Within DFT-r2SCAN, high-temperature barium metasilicate (temperature: 150) is found to have a lattice thermal conductivity in its best direction at 150 K by the Boltzmann equation in r2SCAN of 2.71 W/(m K), a mean lattice thermal conductivity with one isotope of each element at 150 K by the Boltzmann equation in r2SCAN of 1.63 W/(m K), a share of the heat-carrying phonons' scattering that is by four-phonon collisions at 150 K by the Boltzmann equation in r2SCAN of 20.3 %, a free path beyond which half of the heat is carried at 150 K by the Boltzmann equation in r2SCAN of 10.7 nm, a lattice thermal conductivity along a at 150 K by the Boltzmann equation in r2SCAN of 2.71 W/(m K) and a lattice thermal conductivity along b at 150 K by the Boltzmann equation in r2SCAN of 1.04 W/(m K).